Simulation summary

Formula, Symmetry, Method, Remark, Result
Cmcm BaPdS2(110) on P-3m1 CaMg2Sb2(0001), -, r2SCAN+rVV10, -, work of separation per unit area 0.595 J/m²; shortest interatomic distance across the interface 2.49 angstrom; interface dipole -1.05 eV
Sn2Be2SbP3, "C2, #5", DFT-HSE06, -, calculated E_g 0.98 eV
2D heterostructure PtS2/PtSeS, -, HSE06 with r2SCAN's spin-orbit shift, -, calculated energy gap of the bottom layer 2.11 eV; calculated energy gap of the top layer 2.62 eV
P-4m2 AlGaAs2(100) [zincblende (110)] on Pa-3 MgTe2(110), -, r2SCAN+rVV10, -, work of separation per unit area 0.828 J/m²; shortest interatomic distance across the interface 2.71 angstrom; interface dipole 0.140 eV
GaSc on top of a-ZrO2, -, DFT-r2SCAN, a learned potential made the glass, vacuum WF of the gate electrode with the dielectric removed 3.17 eV; ideal work of separation with unrelaxed surfaces 3.74 J/m²
α-In2Se3 monolayer (octahedral In down)/Cu(111), -, r2SCAN+rVV10 with HSE06 band edges, "this method failed a lab check: a barrier's change between two contacts, against spectra", barrier height Φ_Bn -0.468 eV; barrier height Φ_Bp 2.01 eV
ζ-Fe2N-type W2C(010) on cubic ScB12(111), -, r2SCAN+rVV10, -, work of separation per unit area 5.38 J/m²; shortest interatomic distance across the interface 1.68 angstrom; work function difference (film minus the substrate) -0.807 eV
rock-salt NbN(100) on hexagonal Cr2AlC(0001), -, r2SCAN+rVV10, -, work of separation per unit area 3.48 J/m²; shortest interatomic distance across the interface 2.09 angstrom; work function difference (film minus the substrate) -1.72 eV
Ga3Y, "P63/mmc, #194", DFT-r2SCAN, the crystal is unstable, exothermicity of the reaction with Mg(s) 0.59 eV per Mg atom
P2/c GdTaO4(11-1) on P21/c HfO2(11-1), -, r2SCAN+rVV10 with HSE06 band edges, 4f levels left out, ΔE_v (film relative to the substrate) -0.523 eV; ΔE_c (film relative to the substrate) -0.585 eV
"orthorhombic Ca3SiO(110) contacted by body-centered cubic W(110), lattice match 3", -, r2SCAN+rVV10 with HSE06 band edges, this method failed a lab check: a barrier's change between two metals on one substrate, barrier height Φ_Bn 0.875 eV; barrier height Φ_Bp -0.322 eV
Zn3CdSe4, "P-43m, #215", DFT-r2SCAN, -, average volume per atom 24.2 Å³/atom
cubic NaF(100) on cubic GaAs(110), -, r2SCAN+rVV10, -, work of separation per unit area 0.230 J/m²; shortest interatomic distance across the interface 2.03 angstrom; interface dipole -1.80 eV
amorphous SiO2/HfO2 with an oxide layer of 75% Ge and 25% Al, -, DFT-r2SCAN, a learned potential made the glass, threshold voltage shift ΔV_th 0.017 V; added stack thickness Δt 2.52 angstrom; per-cation energy referenced to the corresponding crystalline oxide 0.375 eV
half-Heusler YNiSb(100) on cubic ScN(100), -, r2SCAN+rVV10, -, work of separation per unit area 1.29 J/m²; shortest interatomic distance across the interface 1.86 angstrom; interface dipole 0.287 eV
"cubic KMgF3(100) contacted by orthorhombic LaRh(010), lattice match 2", -, r2SCAN+rVV10 with HSE06 band edges, this method failed a lab check: a barrier's change between two metals on one substrate, barrier height Φ_Bn 1.89 eV; barrier height Φ_Bp 7.91 eV
"cubic LaN(100) on cubic Si(100), lattice match 3", -, r2SCAN+rVV10, -, shortest interatomic distance across the interface 1.77 angstrom; interface dipole -2.35 eV
film of B1 LuN(100) on hexagonal ZnO(10-10), -, r2SCAN+rVV10 with HSE06 band edges, -, ΔE_v (film relative to the substrate) 2.00 eV; ΔE_c (film relative to the substrate) 0.542 eV
amorphous Ta0.8La0.2O2.3 on 4H-SiC, -, dielectric-dependent PBE0, a learned potential made the glass, calculated gate dielectric bandgap 5.69 eV
"Fm-3m Au(110) on R-3m NaInSe2(01-12), fit 3", -, r2SCAN+rVV10, this method failed a lab check: work of separation, work of separation per unit area 0.938 J/m²
antifluorite K2S(111) contacted by trigonal Ti6O(0001), -, r2SCAN+rVV10 with HSE06 band edges, this method failed a lab check: a barrier's change between two metals on one substrate, barrier height Φ_Bn -0.103 eV; barrier height Φ_Bp 3.46 eV
monolayer InSe on Y(0001), -, r2SCAN+rVV10, the sheet didn't stay whole, work of separation without relaxation 5.17 J/m²; vertical separation d_z at the interface 1.60 angstrom; contact work function 3.33 eV; E_vac(with sheet) − E_vac(without sheet) 1.81 eV
2D heterostructure WS2/MoS2, -, HSE06 with r2SCAN's spin-orbit shift, -, calculated energy gap of the bottom layer 2.07 eV; calculated energy gap of the top layer 2.04 eV
P63/mmc ScAl3C3(0001) on I-42d CuInSe2(101), -, r2SCAN+rVV10 with HSE06 band edges, -, ΔE_v (film relative to the substrate) 1.29 eV; ΔE_c (film relative to the substrate) 1.27 eV
Pb2O3, P21/c, an estimate of the branch point (r2SCAN), -, branch-point energy relative to the valence band maximum 1.36 eV
B2 NdHg(110) on orthorhombic Ca2Ga2O5(010), -, r2SCAN+rVV10, -, shortest interatomic distance across the interface 2.34 angstrom; interface dipole -0.136 eV
B2 NdCd(110) on orthorhombic Ba2ZnAs2(010), -, r2SCAN+rVV10, -, shortest interatomic distance across the interface 3.01 angstrom; interface dipole 1.42 eV
F-43m AlAs(110) on Pnma TaVO5(100), -, r2SCAN+rVV10 with HSE06 band edges, -, ΔE_v (film relative to the substrate) 3.10 eV; ΔE_c (film relative to the substrate) 1.58 eV
MoS2 monolayer/Sc(10-10), -, r2SCAN+rVV10 with HSE06 band edges, "the sheet didn't stay whole; this method failed a lab check: a barrier's change between two contacts, against spectra", barrier height Φ_Bn 0.858 eV; barrier height Φ_Bp 1.22 eV
film of cubic Cu3TaS4(110) on hexagonal WS2(0001), -, r2SCAN+rVV10 with HSE06 band edges, -, ΔE_v (film relative to the substrate) 0.341 eV; ΔE_c (film relative to the substrate) 1.68 eV
P63/mmc Ti2AlC(0001) on Pm-3m TiRu(110), -, r2SCAN+rVV10, -, work of separation per unit area 4.72 J/m²; shortest interatomic distance across the interface 2.51 angstrom; work function difference (film minus the substrate) 0.193 eV
TaCo4Al3, I4/mmm, DFT-r2SCAN, -, ΔH_f -0.49 eV atom⁻¹